DFT results

Q: What does optB88-vdW//r2SCAN+rVV10 give for the reaction Ti(NMe2)4 → C8H23N4Ti* + H* (by C-H scission; Ti(NMe2)4 = tetrakis(dimethylamido)titanium) on clean (0001) surface of ruthenium (in-plane cell area 1.01 nm²) (remark: not checked against measurements)?
A: The reaction energy to the adsorbed products, relative to the separated reactants is -3.42 eV.

Q: What does optB88-vdW//rev-vdW-DF2 give for the reaction Mo(Cp)* → Mo(cyclo[CCHCHCHCH])* + H* on Mo(110) (remark: this method puts whole depositions too far uphill)?
A: The reaction energy E_rxn, non-interacting separate adsorbates is -0.28 eV.